An O atom (bonded to 4 In; 2.72 Å from the defect) at an O vacancy holding one H (charge +1; as H on metal; the missing O was bonded to 4 In; nearest metals In at 2.2 Å, In at 2.2 Å, In at 2.5 Å, In at 2.6 Å and Ga at 3.6 Å) in non-crystalline In-Ga oxide of metal composition In:Ga = 2:1 was studied in DFT (r2SCAN) (remark: such values missed their lab check; a learned potential made the glass), where its C_Q (e²qQ/h) of ¹⁷O equals -2.83 MHz and its asymmetry parameter η of the electric field gradient tensor equals 0.89. manganese substituting for nickel at the coincidence interface of NiAl(110) with body-centered cubic tantalum (110) (one solute per 0.70 nm² of interface, lattice-matched at 2:3 surface cells with a 0° twist, mismatch strain of 0.1% and 0.1% taken up by Ta) was studied in DFT (r2SCAN) (remark: not checked against measurements; an idealized interface, with no sites tried inside the Ta; the conductor would break within itself first), where its ΔE_seg^FS from substitutional bulk NiAl sites, solute on the Ta fracture surface (negative = bound) equals -0.04 eV.